amorphous In-Ga-Zn-O (In:Ga:Zn = 3:2:1), O atom (bonded to 2 In, 1 Ga and 1 Zn at 1.83 to 2.37 Å), quenched structure 8, no defects | HSE06 on r2SCAN geometries (remark: such values missed their lab check; a learned potential made the glass) | quadrupole coupling C_Q of ¹⁷O: 3.67 MHz